DFT results

When CsI2Br (#62) is calculated with DFT (PBEsol), the formation energy per atom is -1.1 eV atom⁻¹. When a (11-20)-oriented surface of Cr3N (#182) (6.9-Å-thick slab) is calculated with r2SCAN meta-GGA, the density of states within about 0.2 eV of the Fermi energy is 0.874 states/eV per atom. When Sb_In (11-fold site) in Pd2In3 (#164) (1-in-18 replacement) is calculated with HISS (remark: doubtful), the density of states within about 0.4 eV of the Fermi energy is 0.236 states/eV per atom. When a (010)-oriented surface of V3WRu2 (#65) (19.1-Å-thick slab) is calculated with DFT (PBEsol), the density of states within about 0.2 eV of the Fermi energy is 0.795 states/eV per atom.